We ran r2SCAN+rVV10 on the reaction O-V(NMe2)3* → O-V(NMe2)(NMeCH2)* + HNMe2 (hydrogen transfer between ligands; following O-H* + V(NMe2)4 → O-V(NMe2)3* + HNMe2; the grafted V is bonded to one O of the surface) on low-cristobalite SiO$_{2}$(101) with 4.9 single silanol groups per square nanometre (slab model with a 1.63 nm² lateral cell) (remark: the reference surface isn't in its lowest form) and found that its Bader charge of the reacting V atom at the transition state is 1.90 e, its Bader charge of the reacting N atom at the transition state is -1.19 e, its Bader charge of the reacting C atom at the transition state is 0.04 e and its Bader charge of the reacting H atom at the transition state is 0.33 e.